DFT results

crystal & case & functional & remark & result \\
\hline
2×1-reconstructed clean Si(001) & reaction SiH2Br2(g) → SiH2Br* + Br* (dissociative adsorption; the two halves go to the two atoms of one dimer) at whichever two nearby dimer atoms give the lowest path (bare Si and bare Si), 2.36 nm² surface cell & rev-vdW-DF2//r2SCAN+rVV10 & r2SCAN+rVV10 missed its lab check on barriers & surface reaction barrier from the adsorbed reactant, E$_{act}$ 0.06 eV; ΔE‡ measured from the infinitely separated reactants -0.49 eV; ΔE‡_rev 1.94 eV \\
non-crystalline SiO$_{2}$ with 4.1 surface OH groups per square nanometer & reaction AlMe3 → AlC2H6* + CH3* (AlMe3 = trimethylaluminium), 1.45 nm² supercell & ωB97M-V//r2SCAN+rVV10 & r2SCAN+rVV10 missed its lab check on barriers; one patch of a glass that a learned potential made; the slab has a lower form & E$_{TS}$ − E$_{IS}$, with the adsorbed state as initial state (IS) 2.64 eV; transition-state level, with the zero of energy at the separated reactants 1.55 eV \\